Computed values

TiAgCuRu (space group P4mm) | PBEsol | Debye temperature (elastic) 357.5 K
CuAu-ordered GaInSb₂ | PBEsol | single-crystal elastic constant C44 30.13 GPa | Poisson's ratio (Hill) 0.286 | empirical-model Hv 3.510 GPa | isotropic aggregate VP 3.711 km/s | speed of sound (shear waves, polycrystal) 2.032 km/s | Debye temperature (elastic) 213.4 K
AgBiS₂ (space group R3̄m), on the lattice of KBiS2 | HSE06@PBE | calculated electronic band gap 1.55 eV; vs expt.: unstrained AgBiS2 (phase not stated): band gap = 0.9 eV (reflectivity)
NaN₃ (space group R3̄m), +1% uniaxial strain along [0001] | PBEsol (remark: doubtful) | wavenumber of the lowest-lying optical phonon at the Brillouin zone centre (negative if imaginary) 122.4 cm-1